Calculated properties

MoWTe₄ in P6̄m2 (at 1 GPa) was studied in rev-vdW-DF2, where its lattice parameter a equals 3.532 Å, its c-axis lattice parameter equals 13.88 Å, its density equals 8.746 g/cm³, its nearest-neighbor distance averaged over all atoms equals 2.736 Å, its smallest first-neighbour distance of molybdenum equals 2.733 Å and its maximum first-shell bond length around molybdenum equals 2.733 Å.
Within PET-OMat-S (machine-learned potential), Ni₅PdFeMn in P4/mmm (remark: without LO-TO splitting) is found to have a top zone-centre optical mode of 271 cm⁻¹.
Within LDA, GeSb₂Se₄ in I4̄m2 (at 1 GPa) is found to have an atomic volume of 24.6 Å³/atom.
TiHfO₄ in P4/mmm was studied in PBE, where its calculated bandgap equals 1.34 eV. Measurements on TiHfO4 (orthorhombic, Pbcn) find an optical gap of 3.42 eV (film, annealed, indirect allowed transition, XPS Hf:Ti 0.38:0.62, optical absorption).
Na₂Rb₃Br₅ in I4/mmm (at 6 GPa) was studied in PBE, where its m_e* equals 0.34 mₑ.
Within HSE06, In₄Se₃S in P3m1 is found to have a calculated lowest direct band-gap energy E_dir of 1.100 eV.
Within SevenNet-0 (machine-learned potential), Mo₄Ta₂NbHf in P4/mmm is found to have a frequency of the lowest Γ-point optical mode (negative values denote imaginary frequencies) of 41.47 cm⁻¹.
Hf₂PbBaO₆ in P4/mmm was studied in rev-vdW-DF2 (remark: doubtful), where its hole eff. mass (directional harmonic avg.) equals 1.653 mₑ.
Be₃AlPBi₂ in P6̄m2 was studied in PBEsol, where its mean density of states in a window of roughly ±0.2 eV centred on E_F equals 0.241 states/eV per atom.
Ge₃Se₂Te in Immm was studied in PET-OMAD-S (machine-learned potential) (remark: without LO-TO splitting), where its top zone-centre optical mode equals 149 cm⁻¹.
Within PET-OMat-S (machine-learned potential), Al₇CuRu₈ in I4/mmm ((001) biaxial strain, ε = +1%) is found to have a strain energy of 2.217 meV atom⁻¹ and an average of the two in-plane principal stresses (tension taken as positive) of 2.611 GPa.
LaSiGeTaO₈ in I4̄m2 ((100) biaxial strain, ε = -0.75%) was studied in PET-OMAD-S (machine-learned potential), where its atomic volume equals 12.2 Å³/atom.
B₃PSb₂ in P3m1 ((0001) biaxial strain, ε = +2%) was studied in LDA, where its m_e* equals 0.36 mₑ.
Within PBE, B2 CuTi is found to have a mean density of states in a window of roughly ±0.2 eV centred on E_F of 0.918 states/eV per atom, a ⟨v_F⟩ of 2.802 10⁵ m/s, a spin polarization near the Fermi level of -2.59 % and a maximum local spin moment of 0.427 μ_B.
Ru₂TaTi in P4/mmm ((110) biaxial strain, ε = +1%) was studied in AM05, where its mean density of states in a window of roughly ±0.2 eV centred on E_F equals 0.780 states/eV per atom, its ⟨v_F⟩ equals 3.535 10⁵ m/s, its strain energy equals 3.106 meV atom⁻¹ and its average of the two in-plane principal stresses (tension taken as positive) equals 3.441 GPa.
TiTa₂N₃ in P6̄ (in the Ta₂VN₃ lattice) was studied in TPSS, where its calculated bandgap equals 0.00 eV.